First-principles data

MS2 run on YMg4Pd (space group Pmma) finished: density = 3.64 g/cm³, D(EF) = 0.55 per eV per atom
HSE06+D3 run on Sn2Sb2Se4S (space group P-3m1) finished: theoretical band gap Eg = 0.18 eV